Simulation summary

With PBEsol, we obtain for FeMnCs₂C₆N₆ (Fm3̄m) a bulk modulus B_0 of 90 GPa. With PBEsol, we obtain for Ta6ON5 (I4/mmm) a formation energy from the elements of -1.10 eV per atom. Calculations on ZnCu₂GeSTe₃ (Amm2) with r2SCAN yield a crystallographic density D_x of 5.657 g/cm^3, an avg. NN distance r_NN of 2.406 Å, an a of 8.362 Å, a b lattice parameter of 8.262 Å and a c of 11.56 Å. Calculations on Co₃PtFe₂Re₄ (P4mm) with r²SCAN+SOC yield a D(E) averaged from about 0.2 eV below to about 0.2 eV above E_F of 0.711 states/eV per atom, a highest spin magnetic moment among all atomic sites of 2.454 μB and a maximum absolute m_orb over all atomic sites of 0.114 μB. With PET-OMat-S (machine-learned potential), we obtain for NbLuSe₄ (C2/c) ((001)-plane biaxial strain: -1%) an atomic volume of 24.1 Å³/atom. Calculations on Sc2CoCGe (C2/m) with PBEsol+DMFT yield a highest long-lived on-site d-electron moment in the paramagnetic (PM) phase of 0.088 μB, a maximum short-time (τ = 0) d-shell moment of 1.447 μB and a mass enhancement m*/m of 1.084. With PET-MAD-S 1.6 (machine-learned potential), we obtain for Pb₆Ge₄Se₄TeS₅ (Pm) an atomic volume of 26.5 Å³/atom. With PET-MAD-S 1.6 (machine-learned potential), we obtain for LiBi2NbO6 (R3) (R3 order with 67% unlike pairs) (remark: doubtful: a label or description may not fit the structure that was computed) a total energy with respect to the R3 configuration with 71% unlike-atom pairs of 65.31 meV atom⁻¹. Calculations on B₄BiAsSb₂ (Amm2) ((001)-plane biaxial strain: +1.6%) with PET-OMat-S (machine-learned potential) yield an energy difference ΔE with respect to the unstrained lattice of 5.489 meV atom⁻¹ and a mean biaxial stress (tension positive) of 2.994 GPa. Calculations on SnBa₂SeS₆ (Pmn2₁) with r2SCAN yield an atomic volume of 26.0 Å³/atom. Calculations on ordered NiSi₁.₅Ge₀.₅ (Pn3̄m) with MACE-MPA-0 (machine-learned potential) yield a lowest q = 0 optical phonon frequency ν_opt (minus sign if imaginary) of 73.37 cm⁻¹. With rev-vdW-DF2, we obtain for Hf2N2BrI (Pmm2) a formation energy from the elements of -1.81 eV per atom.